Simulation summary

1. BrCl (space group P-1, triclinic): HSE06 theoretical lowest direct bandgap 1.88 eV
2. F$_7$LaZr (space group Cmcm, orthorhombic): PBE0 theoretical lowest direct bandgap 8.95 eV, density ρ 3.38 g/cm³, ΔE vs. competing phases 56 meV per atom
3. CuO$_6$Sr$_2$W (space group I4/m, tetragonal): r²SCAN theoretical lowest direct bandgap 1.23 eV
4. HfLi$_2$N$_2$ (space group R-3m, rhombohedral): HSE06 theoretical lowest direct bandgap 3.18 eV